First-principles data

When ZrNi$_{6}$Al$_{6}$ [Immm] is calculated with DFT (r2SCAN), the plasma energy ħω_p is 3.18 eV, the rms Fermi velocity ⟨v_F²⟩^(1/2) is 3.35 ×10⁵ m/s, the product of electrical resistivity ρ and carrier mean free path λ is 18.9 ×10⁻¹⁶ Ω m², the lowest free-carrier plasma energy is 2.37 eV, the maximum plasma frequency is 4.36 eV and the ρλ product along the best axis is 11.6 ×10⁻¹⁶ Ω m².
We ran DFT (r2SCAN) on LaHfB4 [P6/mmm] and found that its V$_{zz}$(La) is -25.9 ×10²¹ V/m², its quadrupole asymmetry parameter for lanthanum is 0.00, its La quadrupolar coupling constant C$_{Q}$ (absolute value) is 129 MHz, its highest NQR transition frequency for La is 27.6 MHz, its V$_{zz}$(Hf) is 9.84 ×10²¹ V/m² and its quadrupole asymmetry parameter for hafnium is 0.00.
When Mn$_{2}$Co$_{2}$Ni$_{2}$InGa [P-4m2] is calculated with DFT (r2SCAN), the absorptive part ε$_{2}$ of the interband dielectric function averaged from 800 to 2500 nm is 8.9.
When Pd$_{13}$In$_{2}$ [P-1] is calculated with DFT (r2SCAN), the avg. Bader vol. (Pd) is 15.7 Å³ and the avg. Bader vol. (In) is 14.3 Å³.